{"compound": "gas-phase dissociative electron attachment e⁻ + IrMeCl2 → IrCl2 + CH3⁻", "method": "CCSD(T)//ωB97X-D3(BJ)", "remark": "not checked against measurements", "thermochemical threshold at 0 K [eV]": 2.30}
{"compound": "silicon", "system": "hydrogen–vacancy complex (Hᵢ–V_Si), charge 0, spin 1/2, about Cs symmetry, nucleus: Si with 4 Si at 2.34 to 2.38 Å, 5.95 Å from the atom with the most spin, mean of 2 alike", "method": "DD-PBE0 on HSE06 geometries", "net spin within the atom's Voronoi cell [electrons]": 0.022}
{"compound": "amorphous 2:3:1 indium-gallium-zinc oxide", "system": "O atom (neighbours Ga at 1.84 Å (which has 4 O), Ga at 1.84 Å (4 O), Zn at 2.21 Å (4 O); 2.7 Å from the defect) at an O vacancy holding one H (charge +1; as H on metal; the missing O was bonded to 1 In and 2 Ga; nearest metals Ga at 2.0 Å, In at 2.0 Å, Ga at 2.4 Å, Ga at 3.5 Å and Zn at 3.5 Å)", "method": "HSE06 ΔSCF on r²SCAN geometries", "remark": "not checked against measurements; a learned potential made the glass; without the cell's charged background, about 0.2 eV higher per unit of positive charge", "oxygen 1s core-level binding energy minus its mean value in the film without defects [eV]": -0.05}
{"compound": "gas-phase negative-ion formation process NiH + e⁻ → H + Ni⁻", "method": "CCSD(T)//ωB97X-D3(BJ)", "remark": "not checked against measurements", "thermochemical threshold at 0 K [eV]": 1.70}
{"compound": "P4mm BaTiO₃(001) slab between two SrO-terminated SrRuO₃(001) electrodes held at the same potential", "system": "17 cation planes thick, ending in TiO2, cubic perovskite SrRuO3 strained to fit the film, abrupt single-domain model, with Al in place of all the outermost cations at its top interface, polarized toward the top interface", "method": "PBEsol with a finer k-mesh on r²SCAN+rVV10 geometries", "remark": "the same calculation in HSE06 missed its lab check; sensitive to spin", "φBn at the interface where P points from the electrode into the film [eV]": 0.99, "EC − EF at the interface that the polarisation points towards [eV]": 0.97, "p-type Schottky barrier with polarisation pointing away from the interface [eV]": 0.84, "p-type SBH (polarization into the interface) [eV]": 0.85}
{"compound": "Al", "space_group": "Fm-3m", "system": "open step along [11-2] on the (111) surface, unreconstructed, one layer high, from the vicinal (243) surface with terraces 8.5 Å wide", "method": "LDA on rescaled PBEsol geometries", "remark": "the same calculation in r2SCAN+rVV10 missed its lab check", "E_step per period along the step [meV]": 479, "ledge energy per unit length [meV/Å]": 98.1}
{"compound": "amorphous In-Ga-Zn oxide (In:Ga:Zn = 4:1:1)", "system": "O atom (bonded to 2 In and 1 Zn; 2.69 Å from the defect) at interstitial H (charge -1; as H on metal; nearest metals In at 1.8 Å, In at 2.1 Å, Zn at 2.2 Å, Zn at 2.8 Å and Ga at 3.0 Å)", "method": "r²SCAN", "remark": "such values missed their lab check; a learned potential made the glass; the structure isn't a minimum in HSE06; usually not the lowest form at this charge", "C_Q(¹⁷O) [MHz]": 4.71, "quadrupole asymmetry parameter η": 0.56}
{"compound": "aqueous conversion of [CuBr(H2O)3] (distorted tetrahedral, singlet) to [CuBr(H2O)] (linear, singlet)", "system": "balanced with H2O(l)", "method": "r²SCAN-D4/SMD//B3LYP-D4 with no outer waters", "remark": "not checked against measurements", "standard Gibbs energy difference (products − reactants) at 25 °C [kJ/mol]": -11.6}
{"compound": "TS1 for Si-O hydrolysis of Si(OH)₃-OSiH₃ (SiO₂ cluster model) in water", "system": "2 further explicit waters, in pure water, associative path; at this point: Si-O forms", "method": "ωB97M-V/SMD//B3LYP-D4", "Si-O Wiberg bond order (bond to the leaving group)": 0.64, "q_IAO(central Si) [e]": 1.90, "IAO-derived partial atomic charge on the O being displaced [e]": -1.04, "Wiberg bond index of the forming Si–O bond": 0.23}
{"compound": "gallium arsenide", "system": "zinc interstitial defect (Znᵢ), +2 charge state, 1 × 10²⁰ defects per cm³, excluding phonon scattering by free carriers", "method": "PBEsol (partly with r²SCAN force constants) + T-matrix and Boltzmann transport", "remark": "the same calculation in r2SCAN missed its lab check on dopants that give free carriers; the defect's scattering is probably a little low", "lattice thermal conductivity κL at 300 K with the defect modeled as a massless force-constant perturbation [W/m·K]": 24.3}
{"compound": "ferroelectric LiNbO3", "space_group": "R3c", "system": "La on Li's site", "method": "DD-RSH-CAM", "remark": "the carriers may be the host's own; a charge may not be stable; a further charge may be stable", "maximum stable charge state [e]": 3}
{"compound": "a-Al₂O₃ with a surface OH coverage of 7.2 per nm²", "system": "reaction O-H* + MoOCl4 → O-MoOCl3* + HCl at a full inhibitor layer of ethanol (bound by EtOH + OH* → C2H5O* + H2O; 5.4 per nm²), less one molecule per cell,, 1.11 nm² slab cell, gas phase at 10 Pa", "method": "transition-state theory on HSE06-D3(BJ)//r²SCAN+rVV10", "remark": "not checked against measurements; from a constrained structure, not a true saddle; one patch of a glass that a learned potential made; the slab has a lower form; with estimated vibrations", "decadic logarithm of the rate coefficient in s⁻¹ for reaction out of the adsorbed state at 400 °C": -1.4}